Computed values

With PBE, we obtain for tetragonal C4 Cd2 Ga1 In1 Sc2 [I-42m] (remark: doubtful: the cell and its end members may not have kept one structure) a formation energy referenced to the P-4m2 phases of ScCdInC2 and ScCdGaC2 of -2.703 meV atom⁻¹.